{"compound": "the gas-phase reaction BiH2(NHMe) → BiH3 + HN=CH2", "method": "PBE0-D3(BJ)", "remark": "not checked against measurements", "single-step barrier height in enthalpy at 298 K [kJ/mol]": 277.5, "ΔS‡ (298 K, 1 bar), one step [J/(mol K)]": -6}
{"compound": "gas-phase reaction NbF5 + H2O → NbF4(OH) + HF", "method": "r²SCAN-D4//PBE0-D3(BJ)", "remark": "not checked against measurements; the saddle lies below the separated products; the barrier from the reactants' complex may be much higher", "single-step enthalpy of the transition state relative to separated reactants at 298 K [kJ/mol]": 0.6}
{"compound": "gas-phase reaction ZnH(OEt) → Zn + EtOH", "method": "CCSD(T)//PBE0-D3(BJ)", "remark": "not checked against measurements", "single-step barrier height in enthalpy at 298 K [kJ/mol]": 255.3}
{"compound": "gas-phase reaction Zn(C2H5)(dmap) → Zn(C2H5)(CH3) + CH3N(CH3)CH2CHO", "system": "dmap: 1-dimethylamino-2-propoxide", "method": "ωB97M(2)//PBE0-D3(BJ)", "remark": "the same calculation in ωB97M-V missed its lab check on main-group barriers", "activation enthalpy of an individual reaction step at 298 K [kJ/mol]": 201.2}
{"compound": "gas-phase reaction ZrCp(NMe2)3 + H2O → Zr(NMe2)3(OH) + CpH", "method": "ωB97M(2)//PBE0-D3(BJ)", "remark": "not checked against measurements; the barrier from the reactants' complex may be much higher", "single-step enthalpy of the transition state relative to separated reactants at 298 K [kJ/mol]": 82.9}
{"compound": "gas-phase reaction Si(OtBu)4 + H2O → Si(OH)(OtBu)3 + tBuOH", "method": "ωB97M(2)//PBE0-D3(BJ)", "remark": "not checked against measurements; the barrier from the reactants' complex may be much higher", "single-step enthalpy of the transition state relative to separated reactants at 298 K [kJ/mol]": 129.9}
{"compound": "gas-phase reaction ZnCl2 + H2O → ZnCl(OH) + HCl", "method": "r²SCAN-D4//ωB97M-V", "remark": "not checked against measurements; the saddle lies below the separated products; the barrier from the reactants' complex may be much higher", "single-step enthalpy of the transition state relative to separated reactants at 298 K [kJ/mol]": 42.4}
{"compound": "gas-phase protolysis InCp + HCOOH → In(HCOO) + CpH", "method": "PW6B95-D3(BJ)//ωB97X-D3(BJ)", "remark": "the same calculation in ωB97M-V missed its lab check on activation energies", "H(TS) − H(separated reactants) at 298 K on the singlet (S = 0) surface [kJ/mol]": 49.1}
{"compound": "gas-phase reaction Ru(cyclo[CHCHCHCHN])(EtCp) + C6H5OH → Ru(OC6H5)(EtCp) + cyclo[CHCHCHCHNH]", "system": "second reactant: a molecular model of a phenolic hydroxyl; surface modeled: an oxidised carbon mask, or a resist", "method": "PBE0-D3(BJ)//ωB97X-D3(BJ)", "remark": "not checked against measurements; the saddle lies below the separated products", "H(TS) − H(separated reactants) at 298 K on the singlet (S = 0) surface [kJ/mol]": 84.9}
{"compound": "the gas-phase ligand exchange Ti(N(CH3)2)4 + SiH2Cl2 → Ti(N(CH3)2)3Cl + SiH2ClN(CH3)2", "method": "PW6B95-D3(BJ)//ωB97X-D3(BJ)", "remark": "not checked against measurements", "H(TS) − H(separated reactants) at 298 K on the singlet (S = 0) surface [kJ/mol]": -10.8}
{"compound": "gas-phase reaction Nb(NtBu)(NEt2)3 + H2 → Nb(NtBu)H(NEt2)2 + HNEt2", "method": "ωB97M-V//PBE0-D3(BJ)", "remark": "not checked against measurements", "single-step enthalpy of the transition state relative to separated reactants at 298 K [kJ/mol]": 114.1, "Gibbs free energy of activation at 298 K and 1 bar (one step, relative to separated reactants) [kJ/mol]": 154, "Gibbs free energy of activation at 500 K and 1 bar (one step, relative to separated reactants) [kJ/mol]": 181, "Gibbs free energy of activation at 700 K and 1 bar (one step, relative to separated reactants) [kJ/mol]": 208}
{"compound": "gas-phase reaction HfI4 + Si(OH)3(Si(OH)3) → Hf(Si(OH)3)I3 + SiI(OH)3", "system": "second reactant: a molecular model of an oxygen vacancy, which is an Si-Si bond; surface modeled: silica", "method": "PBE0-D3(BJ)//ωB97X-D3(BJ)", "remark": "not checked against measurements; the saddle lies below the separated products; another of the model's groups binds in the highest saddle, which may lie too low", "H(TS) − H(separated reactants) at 298 K on the singlet (S = 0) surface [kJ/mol]": 54.4}
{"compound": "gas-phase reaction Al(Me-amd)I2 → Al(CH3)I2 + CH3NCNCH3", "system": "Me-amd: N,N'-dimethylacetamidinate", "method": "r²SCAN+rVV10//PBE0-D3(BJ)", "remark": "the same calculation in ωB97M-V missed its lab check on main-group barriers; the saddle lies below the separated products; a bond opens before this saddle, over an unknown barrier", "activation enthalpy of an individual reaction step at 298 K [kJ/mol]": 237.5}
{"compound": "gas-phase reaction BaCp2 + H2O → BaCp(OH) + CpH", "method": "r²SCAN-D4//PBE0-D3(BJ)", "remark": "not checked against measurements; the saddle lies below the separated products; the barrier from the reactants' complex may be much higher", "single-step enthalpy of the transition state relative to separated reactants at 298 K [kJ/mol]": 6.5}
{"compound": "gas-phase reaction CH3C(O)OH + cyclo[OSiH2OSiH2OSiH2] → CH3C(O)OSiH2OSiH2OSiH2OH", "system": "second reactant: a molecular model of a siloxane ring of three Si; surface modeled: silica", "method": "r²SCAN-D4//ωB97X-D3(BJ)", "remark": "not checked against measurements", "H(TS) − H(separated reactants) at 298 K on the singlet (S = 0) surface [kJ/mol]": 42.5}
{"compound": "gas-phase reaction AlH2(Me-amd) → AlH2(CH3) + CH3NCNCH3", "system": "Me-amd: N,N'-dimethylacetamidinate", "method": "CCSD(T)//PBE0-D3(BJ)", "remark": "the same calculation in ωB97M-V missed its lab check on main-group barriers; the saddle lies below the separated products; a bond opens before this saddle, over an unknown barrier", "activation enthalpy of an individual reaction step at 298 K [kJ/mol]": 255.5}
{"compound": "gas-phase reaction NbCl5 + H2 → NbHCl4 + HCl", "method": "PBE0-D3(BJ)", "remark": "not checked against measurements", "single-step enthalpy of the transition state relative to separated reactants at 298 K [kJ/mol]": 96.7, "single-step activation entropy from isolated reactants at T = 298 K, p = 1 bar [J/(mol K)]": -111}
{"compound": "gas-phase reaction SbH2(OiPr) → SbH3 + Me2CO", "method": "ωB97M-V//PBE0-D3(BJ)", "remark": "not checked against measurements", "single-step barrier height in enthalpy at 298 K [kJ/mol]": 216.7, "Gibbs free energy of activation at 298 K and 1 bar (one step) [kJ/mol]": 219, "Gibbs free energy of activation at 500 K and 1 bar (one step) [kJ/mol]": 219, "Gibbs free energy of activation at 700 K and 1 bar (one step) [kJ/mol]": 220}
{"compound": "the gas-phase oxidative addition Pt(CH3)2(CO) + NH3 → PtH(CH3)2(NH2)(CO)", "method": "r²SCAN-D4//ωB97X-D3(BJ)", "remark": "the same calculation in ωB97M-V missed its lab check on activation energies", "H(TS) − H(separated reactants) at 298 K on the singlet (S = 0) surface [kJ/mol]": 77.9}
{"compound": "gas-phase reaction SiH2(NEt2)2 + HF → SiHF(NEt2)2 + H2", "method": "ωB97M-V//PBE0-D3(BJ)", "remark": "not checked against measurements; the barrier from the reactants' complex may be much higher", "single-step enthalpy of the transition state relative to separated reactants at 298 K [kJ/mol]": 95.2, "Gibbs free energy of activation at 298 K and 1 bar (one step, relative to separated reactants) [kJ/mol]": 142, "Gibbs free energy of activation at 500 K and 1 bar (one step, relative to separated reactants) [kJ/mol]": 175, "Gibbs free energy of activation at 700 K and 1 bar (one step, relative to separated reactants) [kJ/mol]": 209}
{"compound": "the gas-phase reaction Al(CH3)3 + Si(NH2)4 → Al(NHSi(NH2)3)(CH3)2 + CH4", "system": "second reactant: a molecular model of an amino group; surface modeled: silicon nitride", "method": "PBE0-D3(BJ)//ωB97X-D3(BJ)", "remark": "not checked against measurements", "H(TS) − H(separated reactants) at 298 K on the singlet (S = 0) surface [kJ/mol]": -2.1}
{"compound": "bimolecular oxidative-addition reaction between IrCl3(g) and HCl(g) producing IrHCl4(g)", "method": "PW6B95-D3(BJ)//ωB97X-D3(BJ)", "remark": "the same calculation in ωB97M-V missed its lab check on activation energies; strong spin-orbit coupling is left out", "activation enthalpy at 298 K relative to the separated reactants on the triplet surface [kJ/mol]": -4.3}
{"compound": "gas-phase reaction As(OiPr)3 → As(OH)(OiPr)2 + propene", "method": "ωB97M(2)//PBE0-D3(BJ)", "remark": "not checked against measurements", "single-step barrier height in enthalpy at 298 K [kJ/mol]": 242.7}
{"compound": "the gas-phase reaction CH3CH(OH)CH2NCH2 → CH3CHCHNCH2 + H2O", "method": "r²SCAN-D4//PBE0-D3(BJ)", "remark": "the same calculation in ωB97M-V missed its lab check on main-group barriers", "activation enthalpy of an individual reaction step at 298 K [kJ/mol]": 231.9}